[LDA on r²SCAN+rVV10 geometries] a free-standing (011) film of 8 cation layers cut from monoclinic (P21/c) HfO2, with 3 × (O added as a peroxide) on each face per 37 Å² cell (remark: not checked against measurements): magnitude of the difference between its faces' vacuum levels = 0.00 eV
[r²SCAN+rVV10] α-cristobalite SiO2(101) with 4.9 single silanols per nm², reaction O-Mn(EtCp)* + H2O + H2O → O-Mn(OH)* + EtCpH + H2O (co-reactant's ligand exchange; following O-H* + Mn(EtCp)2 → O-Mn(EtCp)* + EtCpH; the grafted Mn is bonded to one O and one OH of the surface), 1.63 nm² cell: H-O distance at the transition state (a bond that the reaction forms) = 1.01 Å, H-C distance at the transition state (a bond that the reaction forms) = 1.43 Å, Mn-O distance at the transition state (a bond that the reaction forms) = 2.02 Å, O-H distance at the transition state (a bond that the reaction breaks, shorter of two) = 1.23 Å, O-H distance at the transition state (a bond that the reaction breaks, longer of two) = 1.64 Å, Mn-C distance at the transition state (a bond that the reaction breaks, shortest of 5) = 2.33 Å